Calculated properties

Formula	Space group	System	Method	Remark	Vacancy–solute binding energy, positive for attraction [eV]
orthorhombic rhodium silicide (RhSi)	Pnma	vacancy-assisted Nb migration, on Rh's site, paired with a vacancy of Rh, axes b < a < c	RPBE on r²SCAN geometries	not checked against measurements; may not be converged with the cell's size	0.28
cubic rhodium aluminide (RhAl)	Pm$\bar{3}$m	vacancy-assisted Mn migration, on Al's site, paired with a vacancy of Al	r2SCAN	not checked against measurements	-0.08
IrAl	Pm-3m	Mn migration by the vacancy mechanism, on Al's site, paired with a vacancy of Al	RPBE on r²SCAN geometries	not checked against measurements	-0.14
cubic platinum dialuminide (PtAl$_2$)	Fm$\bar{3}$m	vacancy-assisted Ca migration, on Al's site, paired with a vacancy of Al	optB86b-vdW on r²SCAN geometries	not checked against measurements	0.75
trigonal Ni$_2$Al$_3$	P$\bar{3}$m1	vacancy-assisted Y migration, on Ni's site, paired with a vacancy of Ni	RPBE on r²SCAN geometries	not checked against measurements; the host rearranges differently round the pair and the lone vacancy; in the lowest pair an atom of Al has filled the Ni vacancy and left its own site empty	1.46
cubic ruthenium monosilicide (RuSi)	Pm$\bar{3}$m	vacancy-assisted La migration, on Ru's site, paired with a vacancy of Ru	r2SCAN	not checked against measurements	1.20
cubic trimolybdenum silicide (Mo$_3$Si)	Pm$\bar{3}$n	vacancy-assisted W migration, on Mo's site, paired with a vacancy of Mo	optB86b-vdW on r²SCAN geometries	not checked against measurements	0.04
hexagonal hafnium diboride (HfB$_2$)	P6/mmm	vacancy-assisted Y migration, on Hf's site, paired with a vacancy of Hf	optB86b-vdW on r²SCAN geometries	not checked against measurements; may not be converged with the cell's size	-0.17
trigonal diniobium nitride (Nb$_2$N)	P$\bar{3}$1m	vacancy-assisted Bi migration, on Nb's site, paired with a vacancy of Nb	r2SCAN	not checked against measurements; the host rearranges differently round the pair and the lone vacancy	1.73
cubic hafnium nitride (HfN)	Fm$\bar{3}$m	vacancy-assisted Ir migration, on N's site, paired with a vacancy of N	PBEsol on r²SCAN geometries	not checked against measurements	0.05
TiSi2	Cmcm	Pd migration by the vacancy mechanism, on Si's site, paired with a vacancy of Si, axes a < c < b	optB86b-vdW on r²SCAN geometries	not checked against measurements	-0.20
cubic niobium carbide (NbC)	Fm$\bar{3}$m	vacancy-assisted Os migration, on Nb's site, paired with a vacancy of Nb	RPBE on r²SCAN geometries	not checked against measurements; the ideal crystal is unstable in this method	0.30
cubic ScAl	Pm$\bar{3}$m	vacancy-assisted Sn migration, starting from Sn on Sc's site and a vacancy of Sc, whose lowest pair has Sn moved to Al's site	PBEsol on r²SCAN geometries	not checked against measurements; may not be converged with the cell's size; the host rearranges differently round the pair and the lone vacancy	0.61
hexagonal tantalum diboride (TaB$_2$)	P6/mmm	vacancy-assisted Cr migration, on Ta's site, paired with a vacancy of Ta	r2SCAN	not checked against measurements; the ideal crystal is unstable in this method	-0.01
orthorhombic dinickel silicide (Ni$_2$Si)	Pnma	vacancy-assisted In migration, on Ni's site, paired with a vacancy of Ni, axes b < a < c	PBEsol on r²SCAN geometries	not checked against measurements	0.44
cubic OsAl	Pm$\bar{3}$m	vacancy-assisted Y migration, on Os's site, paired with a vacancy of Os	PBEsol on r²SCAN geometries	not checked against measurements	0.17
tetragonal Nb$_4$N$_3$	I4/mmm	vacancy-assisted Na migration, on Nb's site, paired with a vacancy of Nb	RPBE on r²SCAN geometries	not checked against measurements	-0.01
RuAl	Pm-3m	Rh migration by the vacancy mechanism, on Ru's site, paired with a vacancy of Ru	RPBE on r²SCAN geometries	not checked against measurements	0.05
hexagonal niobium nitride (NbN)	P$\bar{6}$m2	vacancy-assisted Pt migration, on Nb's site, paired with a vacancy of Nb	PBEsol on r²SCAN geometries	not checked against measurements	0.96
hexagonal titanium silicon carbide (Ti$_3$SiC$_2$)	P6$_3$/mmc	vacancy-assisted Li migration, on Si's site, paired with a vacancy of Si	PBEsol on r²SCAN geometries	not checked against measurements	-0.01
tetragonal iridium oxide (IrO$_2$)	P4$_2$/mnm	vacancy-assisted Sn migration, on Ir's site, paired with a vacancy of Ir	PBEsol on r²SCAN geometries	not checked against measurements; a structure wasn't relaxed in its final electronic state	0.03
cubic nickel disilicide (NiSi$_2$)	Fm$\bar{3}$m	vacancy-assisted Pt migration, on Si's site, paired with a vacancy of Si	PBEsol on r²SCAN geometries	not checked against measurements; a lower, disordered structure isn't counted; may not be converged with the cell's size	-0.30
tetragonal Ti$_2$CN	I4$_1$/amd	migration of the $\mathrm{Ge_{Ti}}$–$\mathrm{V_{Ti}}$ pair, an ordered alloy	RPBE on r²SCAN geometries	not checked against measurements	0.28